Computed values

- Rh3SBr7 (space group P3m1): r2SCAN+rVV10 energy separation between the two highest valence bands 0.09 eV
- Ba2BiVO6 (space group Cmc21): DFT-r2SCAN energy separation between the two highest valence bands 0.57 eV
- C5H6N2OSe (space group P21/c): r2SCAN+rVV10 energy separation between the two highest valence bands 0.12 eV
- C20H18Br4Cl2I2N2O2 (space group P-1): r2SCAN+rVV10 energy separation between the two highest valence bands 0.01 eV
- Li3Pr2(BO3)3 (space group P21/c): DFT-r2SCAN energy separation between the two highest valence bands 0.00 eV
- CsLiMgS2 (space group I-4m2): r2SCAN+rVV10 energy separation between the two highest valence bands 0.00 eV
- RbZn2(BO3)Br2 (space group R32): DFT-r2SCAN energy separation between the two highest valence bands 0.22 eV
- BZT (barium zinc tantalum oxide): DFT-r2SCAN energy separation between the two highest valence bands 0.00 eV
- YGa2BO6 (space group C2/c): DFT-r2SCAN energy separation between the two highest valence bands 0.05 eV
- Sr4GeN4 (space group C2/c): DFT-r2SCAN energy separation between the two highest valence bands 0.14 eV
- ordered Ag2Te0.75Se0.25 (space group P1): DFT-r2SCAN energy separation between the two highest valence bands 0.14 eV
- YSiF7 (space group P21/c): DFT-r2SCAN energy separation between the two highest valence bands 0.00 eV